Within r2SCAN, Nb₂Mn₃Pt₄ (C2/m, #12) is found to have a net magnetization of 0.00 μB per atom.
MgTi₃O₆ (R3̄, #148) was studied in r2SCAN+U, where its net magnetization equals 0.00 μB per atom.
CaLu2 (Fd-3m) was studied in r2SCAN, where its net magnetization equals 0.24 μB per atom.
Within r2SCAN, Ni5Zn (P-62m) is found to have a net magnetization of 0.44 μB per atom.